Simulation summary

Crystal & Symmetry & Case & Method & Remark & Result \\
\hline
beta-Ga$_{2}$O$_{3}$ & C2/m & nearest-neighbor N$_{\mathrm{O}}$–N$_{\mathrm{O}}$ pair, lowest formation energy configuration for each q & HSE06 & not checked against measurements & change in charged-state formation energy at E$_{F}$ = VBM, q = +2, hydrostatic ΔV/V = -1.5% 101 meV; change in charged-state formation energy at E$_{F}$ = VBM, q = +2, hydrostatic ΔV/V = +1.5% -105 meV; strain-induced shift in formation energy under -2% in-plane biaxial strain on (001), q = +2, E$_{F}$ = E$_{VBM}$ 96 meV; strain-induced shift in formation energy under +2% in-plane biaxial strain on (001), q = +2, E$_{F}$ = E$_{VBM}$ 93 meV; change in defect formation energy at -1% strain under uniaxial stress along [100], charge state +2, Fermi level at the VBM -73 meV; change in defect formation energy at +1% strain under uniaxial stress along [100], charge state +2, Fermi level at the VBM 78 meV \\
bixbyite In$_{2}$O$_{3}$ & - & Ca$_{\mathrm{In}}$, In site with C2 symmetry, charge state -1, free-carrier scattering neglected, defect concentration 1 × 10²⁰ cm⁻³ & r²SCAN + T-matrix and Boltzmann transport & this method missed its lab check on dopants that give free carriers; the defect's scattering is probably a little low & lattice thermal conductivity (LTC) at T = 200 K 21.7 W/mK; lattice thermal conductivity (LTC) at T = 400 K 9.36 W/mK; lattice thermal conductivity (LTC) at T = 600 K 6.22 W/mK \\
reaction of [Ti(OH)$_{4}$(H$_{2}$O)$_{2}$] with C$_{2}$F$_{3}$O$_{2}$⁻ and H⁺ in water to give [TiO(C$_{2}$F$_{3}$O$_{2}$)(OH)(H$_{2}$O)$_{3}$] and H$_{2}$O & - & ligand, in any protonation state: trifluoroacetate & PBE0-D3(BJ)/SMD//B3LYP-D4 with 12 explicit outer waters & not checked against measurements, and ωB97M-V/SMD's mean absolute error on binding constants is 1.8 log units & decadic logarithm of K$_{eq}$ at 25 °C 6.7 \\
gas-phase reaction ZrI → Zr + I & - & - & PBE0-D3(BJ) & not checked against measurements; spin-orbit coupling is treated only roughly; a ground state's spin is unsure & BDE_298 348.8 kJ mol⁻¹; entropy change of the reaction at 298 K and 1 bar 89 J/(mol K) \\
interstitial H$_{2}$ molecule in amorphous In-Ga-Zn oxide (In:Ga:Zn = 1:3:2) & - & E$_{F}$ at the CBM, relative to H$_{2}$ gas & r2SCAN & a learned potential made the glass; not checked against measurements & standard deviation in the energy of formation of non-dissociated H$_{2}$ across sites adjoining voids (net charge 0) 0.10 eV \\
Mo_2 on clean α-MoO$_{3}$(010) & - & adsorption only, no surface reaction & r²SCAN+rVV10 & this method missed its lab check; an atom lies within the surface & energy of the heaped or upright form less the flat-lying form 0.61 eV \\
tetragonal (P42/nmc) HfO2 with Sc on 3.12% of the cation sites and Nb on 3.12% of the cation sites & - & stress-free, one quasi-random Hf30ScNbO64 cell & r²SCAN+rVV10 & - & ECN(Sc) 6.4; average length of bonds to Sc 2.162 Å; ECN(Hf) 6.6; average length of bonds to Hf 2.137 Å; ECN(Nb) 4.3; average length of bonds to Nb 1.925 Å \\
gallium zinc oxide (amorphous, 1 Ga per 5 Zn) & - & Zn atom (bonded to 4 O at 1.91 to 1.97 Å), quenched, defect-free, sample ID 1 & LAK on r²SCAN geometries & such values missed their lab check; a learned potential made the glass & ⁶⁷Zn C_Q -19.1 MHz \\